First-principles data

Ti2Ir3 (space group No. 139)
functional: DFT-r2SCAN
average volume per atom: 14.8 Å³ per atom

Hf4Tl3C2 (space group No. 187)
functional: DFT-r2SCAN
heat of formation: -0.59 eV per atom

RhPt6Ge (space group No. 225)
functional: DFT-r2SCAN
signed distance to the hull of all other phases (positive above): 66 meV per atom
total DOS at the Fermi energy: 1.06 per eV per atom

Zr6Ni7Sn6 (space group P3m1)
functional: DFT-r2SCAN
average volume per atom: 18.3 Å³ per atom

orthorhombic Y2TiO5
functional: DFT-r2SCAN
remark: without LO-TO splitting
ω_max(Γ): 861 1/cm

TaW3 (space group Fm-3m)
functional: r2SCAN+rVV10
magnetic moment: 0.00 μB per atom

Ni2BeSi (space group No. 4), hydrogen interstitial defect
functional: DFT-r2SCAN
binding energy of a single interstitial H atom: -0.41 eV
effective volume of one added hydrogen atom: 2.7 Å^3
change in total magnetic moment of the cell on adding one H atom: 0.00 μB

(110)-oriented Pb2Pd2O7 surface (space group No. 227)
functional: DFT-r2SCAN
surface formation energy: 0.74 J/m2

ScHf8N11 (space group No. 8)
functional: DFT-r2SCAN
modulus of rigidity: 107 GPa
Young's modulus (Y): 277 GPa

ZnGa2HfN4 (space group No. 31), magnesium at the gallium position
functional: r2SCAN, against HSE06's band edges
dopant acceptor level above the VBM: 0.48 eV
depth of the deepest CTL from the closest band edge: 0.48 eV

KPa2P3 (space group No. 164)
functional: DFT-r2SCAN
average volume per atom: 25.7 Å³ per atom

ordered Ni4Ga0.5Al0.5 (space group No. 166)
functional: DFT-r2SCAN
bulk elastic modulus: 204 GPa

ZrTe2O8 (space group No. 3)
functional: DFT-r2SCAN
theoretical bandgap: 3.23 eV

Li2ThI6 (space group P321)
functional: r2SCAN+rVV10
D_calc: 5.03 g/cm³
signed distance to the hull of all other phases (positive above): 24 meV per atom
cohesive energy per atom: 3.40 eV per atom

Ta4MoS10 (space group Cm)
functional: r2SCAN+rVV10
average volume per atom: 19.2 Å³ per atom

Sr4Bi3 (space group I-43d)
functional: r2SCAN+rVV10
D_calc: 6.29 g/cm³
signed distance to the hull of all other phases (positive above): 22 meV per atom
cohesive energy per atom: 3.30 eV per atom
total DOS at the Fermi energy: 0.81 per eV per atom

NbGe2 (space group I4/mmm), interstitial O
functional: DFT-r2SCAN
change in total magnetic moment of the cell on adding one O atom: 0.00 μB

(010)-oriented ordered Hf0.25Ti0.75O2 surface (space group No. 2)
functional: r2SCAN+rVV10
surface formation energy: 0.99 J/m2

CsPd2GeAs (space group No. 11)
functional: DFT-r2SCAN
bulk elastic modulus: 35 GPa

Ta35WN18 (space group P1), (001) surface
functional: DFT-r2SCAN
surface formation energy: 2.88 J/m2

La3ScMo8Al16 (space group No. 139)
functional: DFT-r2SCAN
modulus of rigidity: 81 GPa
Young's modulus (Y): 201 GPa

Mg2CdO3 (space group No. 164)
functional: DFT-r2SCAN
theoretical bandgap: 2.73 eV

ZnGaAl2SiN5 (space group P21), (100) surface
functional: DFT-r2SCAN
surface formation energy: 2.16 J/m2

Ni7Pt24Pb (space group No. 221)
functional: DFT-r2SCAN
remark: the magnetic order is undecided
largest atom-resolved magnetic moment: 1.21 μB
net magnetization: 0.12 T
spin polarization ratio at the Fermi energy (absolute value): 6 %
FM stabilisation energy against the most favourable competing order: -2 meV per magnetic atom